DFT results

Compound  Symmetry  System  Functional  Remark  DOS within ~0.4 eV of E$_F$ [states/eV per atom]
Ca$_5$Ge$_3$  I4/mcm  neutral V$_\text{Ca}$ (5-fold site), 32-site supercell  HSE12s  doubtful: the average over energy may be far from the value at the Fermi level itself, and can even change the other way  0.431
PdAu6Sn  P-6m2  -  r2SCAN+rVV10  -  0.313
ZnRu$_6$Si$_5$  C2/m  neutral V$_\text{Si}$ (site 2 of 3), 24-site supercell  DFT (r2SCAN)  -  0.560
Ni$_3$N  P6$_3$22  Sn$_\text{Ni}$, 1 in every 18 substituted  DFT (LDA)  -  0.602
AgMgBaGe$_2$  I$\bar{4}$m2  In$_\text{Ge}$, 1 in every 18 substituted  r2SCAN+D3(BJ)  -  0.265
Pt4AuCu  P4/mmm  -  r2SCAN+SOC  -  0.941
Ga$_3$AgPtPd$_3$La$_2$  Cm  -  DFT (r2SCAN)  -  0.541
RuFeP$_2$  C2  -  vdW-DF2  -  0.788